Relaxed structures from a DFT study of interstitial H in amorphous In-Ga-Zn oxide (In:Ga:Zn = 2:2:1)

They can include metastable forms and reference structures, such as a clean host or a free molecule. Learned potentials proposed many of the starting structures, and made any amorphous part.

A periodic cell (Ga28HIn28O98Zn14, charge +1), relaxed in r2SCAN:
169
Lattice="12.855 0 0 0 12.855 0 0 0 12.855" pbc="T T T"
O 2.039 12.453 0.008
Ga 12.427 6.584 0.134
O 5.495 3.689 0.167
O 10.845 7.548 0.337
H 3.603 7.686 0.31
Zn 7.961 9.685 0.299
O 1.155 7.404 0.378
O 9.685 4.663 0.467
O 8.398 2.25 0.635
In 7.508 4.535 0.804
O 8.158 11.627 0.786
Ga 0.441 3.63 0.855
O 11.618 2.7 0.968
O 3.657 1.102 1.112
O 5.771 9.915 1.076
O 3.157 9.11 1.201
O 0.829 10.251 1.171
O 12.726 0.241 1.412
O 10.949 10.741 1.419
In 6.103 11.902 1.413
Ga 1.86 0.723 1.55
In 5.305 2.22 1.616
O 12.693 5.26 1.613
O 3.308 4.982 1.893
Ga 1.338 8.585 1.851
O 1.464 2.601 2
O 8.445 8.897 1.984
Zn 10.772 4.914 2.054
O 7.545 6.127 2.137
Ga 12.662 11.361 2.133
In 10.579 8.48 2.213
Ga 11.542 1.327 2.321
O 9.865 0.594 2.538
O 6.566 0.774 2.502
Ga 4.393 9.614 2.512
O 6.915 3.531 2.635
Ga 7.109 7.835 2.709
In 9.296 11.399 2.659
In 8.353 1.981 2.86
O 5.28 8.004 2.91
Zn 4.082 6.414 3.017
O 12.576 8.599 2.99
Zn 1.016 5.838 3.144
O 4.755 11.473 3.054
Ga 2.678 3.34 3.245
O 10.418 6.533 3.215
O 2.124 7.425 3.229
O 1.933 12.781 3.187
O 9.732 3.665 3.305
O 4.347 2.641 3.469
In 8.583 5.462 3.875
O 10.074 9.803 3.862
O 3.051 9.885 3.95
O 7.676 11.497 3.947
O 12.254 11.735 3.871
O 11.983 1.854 4.022
Ga 3.082 11.751 4.207
O 2.32 4.822 4.319
In 6.023 0.004 4.405
In 5.917 3.622 4.528
O 7.743 7.458 4.499
O 12.619 5.128 4.551
O 5.121 5.685 4.609
O 7.302 1.767 4.847
Ga 2.125 8.523 4.772
In 11.975 9.902 4.799
In 0.544 0.515 4.86
O 1.78 2.406 4.9
Ga 11.354 6.412 4.889
In 10.944 3.324 5.093
Zn 9.209 8.543 5.114
O 4.153 0.042 5.374
O 7.426 4.78 5.534
O 10.071 5.27 5.597
O 1.771 11.837 5.591
Ga 1.053 4.057 5.664
O 11.11 8.017 5.68
Ga 8.121 11.351 5.737
O 3.339 7.622 5.812
O 0.763 9.078 5.883
Zn 3.335 1.791 5.955
In 3.607 5.497 6.004
O 9.38 12.733 5.993
In 6.523 6.711 6.143
Ga 8.365 1.424 6.31
O 4.906 2.982 6.271
O 8.539 9.751 6.447
O 6.54 12.054 6.356
O 9.446 2.901 6.52
O 12.415 3.412 6.636
O 11.314 10.489 6.807
Zn 4.746 11.723 6.941
O 12.745 0.241 7.05
Ga 8.761 4.743 6.968
O 2.024 4.846 7.049
O 5.739 8.364 7.222
Ga 12.294 8.405 7.339
Ga 3.884 8.563 7.291
O 8.28 6.622 7.37
In 1.211 11.199 7.412
O 12.749 6.641 7.541
O 3.467 10.337 7.526
O 2.259 1.841 7.627
O 5.102 5.396 7.578
In 10.791 12.548 7.554
Ga 5.775 3.631 7.759
Ga 9.778 9.77 7.8
Zn 11.905 4.946 7.959
O 8.014 1.137 8.066
In 0.202 2.08 8.254
O 7.532 3.928 8.251
Zn 1.562 6.285 8.375
O 10.642 8.26 8.396
O 10.038 4.99 8.515
O 0.428 9.59 8.501
O 3.138 7.502 8.579
O 10.8 1.501 8.712
Ga 9.518 6.825 8.711
O 4.812 12.47 8.815
Ga 6.459 8.547 8.948
O 9.846 11.251 8.944
In 3.5 1.292 9.07
In 9.055 2.702 9.131
O 8.143 9.216 9.113
O 5.294 2.472 9.154
O 0.198 4.014 9.206
O 2.024 12.052 9.225
In 6.612 0.471 9.341
In 4.39 6.185 9.493
O 6.306 6.889 9.707
In 3.607 10.767 9.739
O 5.125 9.389 9.936
Ga 8.61 10.622 10.186
O 0.2 1.576 10.345
O 1.869 6.067 10.347
Ga 0.297 9.735 10.327
Zn 11.203 1.397 10.63
O 9.486 6.893 10.624
O 7.522 1.919 10.665
O 7.486 11.933 10.689
O 4.361 4.643 10.802
Ga 0.71 4.684 10.788
In 1.237 0.014 11.013
O 3.189 1.136 11.04
O 10.155 3.15 10.994
In 6.118 3.482 10.961
O 12.263 8.313 10.999
O 2.059 9.554 10.984
O 12.55 11.356 11.039
Zn 7.461 6.785 11.242
Zn 10.103 5.128 11.335
Zn 2.004 7.644 11.434
Ga 10.525 8.235 11.449
O 7.555 4.91 11.593
O 9.665 9.917 11.614
O 12.064 5.355 11.687
O 4.125 11.161 11.833
O 10.164 0.475 11.978
O 7.121 8.498 11.957
In 5.161 9.177 12.051
In 8 0.503 12.25
O 1.577 3.998 12.311
O 3.941 7.267 12.325
Ga 3.983 0.161 12.37
In 10.976 11.473 12.351
O 5.853 0.491 12.713
In 3.586 4.875 12.716
Ga 10.011 2.853 12.829
Zn 2.363 10.483 12.816

A periodic cell (Ga28HIn28O98Zn14, charge +1), relaxed in HSE06:
169
Lattice="12.855 0 0 0 12.855 0 0 0 12.855" pbc="T T T"
Ga 12.434 6.578 0.14
O 5.436 3.67 0.186
O 10.852 7.546 0.336
H 3.624 7.785 0.271
Zn 7.932 9.693 0.325
O 1.13 7.44 0.38
O 9.674 4.648 0.471
O 8.397 2.233 0.639
In 7.493 4.524 0.827
O 8.143 11.636 0.802
Ga 0.456 3.598 0.858
O 11.62 2.679 0.968
O 5.753 9.947 1.044
O 3.667 1.005 1.142
O 3.142 9.128 1.246
O 0.834 10.264 1.179
O 10.92 10.758 1.395
In 6.092 11.915 1.422
O 12.729 0.22 1.455
Ga 1.85 0.658 1.551
In 5.27 2.195 1.614
O 12.714 5.23 1.591
O 3.218 5.291 1.773
Ga 1.328 8.598 1.867
O 1.486 2.559 2.001
Zn 10.79 4.896 2.047
O 8.451 8.865 1.973
Ga 12.615 11.32 2.129
O 7.536 6.099 2.171
In 10.571 8.475 2.208
Ga 11.54 1.317 2.333
O 6.546 0.776 2.507
Ga 4.396 9.637 2.522
O 9.861 0.6 2.565
O 6.889 3.505 2.625
Ga 7.135 7.819 2.731
In 9.292 11.41 2.656
In 8.336 1.975 2.858
O 5.324 8.057 2.932
Zn 1.224 5.739 3.008
Zn 4.15 6.475 2.964
O 12.54 8.686 2.971
O 4.77 11.475 3.071
O 10.433 6.523 3.194
O 1.971 12.849 3.246
O 9.73 3.653 3.304
O 2.079 7.463 3.266
O 4.334 2.648 3.448
Ga 2.57 3.046 3.446
O 10.061 9.807 3.847
In 8.612 5.454 3.883
O 7.692 11.515 3.949
O 12.265 11.713 3.874
O 11.994 1.847 4.03
O 3.073 9.902 3.993
Ga 3.084 11.76 4.24
O 2.352 4.692 4.291
In 6.028 12.847 4.41
In 5.906 3.623 4.515
O 12.677 5.138 4.516
O 7.768 7.439 4.507
O 5.126 5.69 4.594
O 7.297 1.757 4.838
Ga 11.396 6.395 4.844
Ga 2.121 8.541 4.789
In 11.955 9.89 4.798
In 0.504 0.465 4.882
O 1.747 2.334 5.015
In 10.949 3.313 5.09
Zn 9.228 8.537 5.122
O 4.166 0.038 5.394
O 7.434 4.771 5.514
O 10.103 5.261 5.572
O 1.774 11.851 5.628
Ga 1.03 4.106 5.67
O 11.133 7.991 5.654
Ga 8.129 11.349 5.734
O 3.314 7.616 5.833
O 0.748 9.091 5.886
In 3.611 5.502 5.963
O 9.366 12.74 6.023
Zn 3.349 1.749 6.062
In 6.542 6.694 6.136
Ga 8.355 1.43 6.306
O 4.924 2.971 6.267
O 6.542 12.032 6.342
O 8.553 9.754 6.439
O 9.444 2.899 6.489
O 12.415 3.42 6.636
O 11.3 10.508 6.786
Ga 8.781 4.736 6.952
O 2.042 4.87 7.021
Zn 4.76 11.719 6.961
O 12.728 0.252 7.063
O 5.747 8.341 7.204
Ga 12.306 8.388 7.325
Ga 3.897 8.551 7.296
O 8.291 6.606 7.352
In 1.205 11.193 7.425
O 5.106 5.389 7.549
O 3.483 10.323 7.535
O 12.775 6.641 7.565
In 10.784 12.552 7.559
O 2.271 1.848 7.702
Ga 5.79 3.632 7.752
Ga 9.792 9.776 7.789
Zn 11.916 4.95 7.972
O 7.947 1.179 8.053
O 7.547 3.935 8.235
In 0.204 2.083 8.253
Zn 1.591 6.284 8.394
O 10.64 8.251 8.355
O 10.046 4.999 8.498
O 0.401 9.603 8.49
O 3.175 7.493 8.601
O 10.748 1.502 8.708
Ga 9.525 6.822 8.696
O 4.811 12.507 8.825
Ga 6.475 8.571 8.918
O 9.857 11.25 8.938
In 3.528 1.327 9.123
In 9.019 2.695 9.14
O 8.157 9.228 9.092
O 5.285 2.527 9.177
O 0.205 4.001 9.214
O 2.018 12.031 9.226
In 6.617 0.461 9.358
In 4.449 6.184 9.464
O 6.332 6.92 9.684
In 3.595 10.761 9.728
O 5.17 9.455 9.895
Ga 8.623 10.617 10.178
O 0.173 1.531 10.313
Ga 0.279 9.741 10.316
O 1.855 6.067 10.371
Zn 11.177 1.396 10.616
O 9.489 6.885 10.614
O 7.492 1.92 10.675
O 7.516 11.943 10.679
Ga 0.707 4.684 10.794
O 4.377 4.697 10.819
O 10.124 3.146 10.999
In 6.091 3.478 11.002
O 12.241 8.325 10.976
O 2.038 9.572 10.962
O 12.536 11.356 11.039
In 1.229 12.854 10.995
O 3.173 1.133 11.065
Zn 7.463 6.798 11.234
Zn 10.12 5.127 11.346
Zn 2.011 7.662 11.438
Ga 10.52 8.228 11.453
O 7.486 4.924 11.643
O 9.673 9.915 11.599
O 12.067 5.364 11.685
O 4.107 11.158 11.807
O 7.138 8.528 11.934
O 10.151 0.464 11.976
In 5.195 9.221 12.002
In 7.993 0.498 12.255
O 1.571 3.964 12.303
O 3.953 7.428 12.26
In 10.96 11.467 12.328
Ga 3.975 0.136 12.368
O 5.849 0.47 12.702
In 3.561 4.912 12.692
Ga 10.003 2.847 12.836
Zn 2.356 10.464 12.81
O 2.014 12.442 12.842
